amorphous 3:1:1 indium-gallium-zinc oxide, Zn atom (bonded to 4 O; 3.99 Å from the defect) at interstitial H (charge -1; as H on metal; nearest metals Zn at 1.6 Å, Ga at 1.8 Å, In at 3.1 Å, In at 3.3 Å and In at 3.3 Å) | r²SCAN (remark: not checked against measurements; a learned potential made the glass; usually not the lowest form at this charge; without the cell's charged background, about 0.2 eV higher per unit of positive charge; with the core hole its sign may differ) | initial-state chemical shift of the Zn 1s binding energy from its mean in the defect-free film 0.44 eV | initial-state Zn 1s core-level binding energy shift relative to the same atom in the defect-free structure -0.09 eV